Calculated properties

formula; system; method; remark; intrinsic-atomic-orbital (IAO) charge of B (ground state) [e]
SiO2 on strained Si0.75Ge0.25(110) lattice-matched in plane to Si; "added B atom (bonded to 3 O at 1.35 to 1.36 Å; 4.1 Å into the amorphous SiO2 from the interface) at a Si dangling bond (backed by three O) with B in place of the Si (charge 0; 4.1 Å into the amorphous SiO2 from the interface) in a stack"; HSE06 hybrid DFT; one small model of the interface; 0.73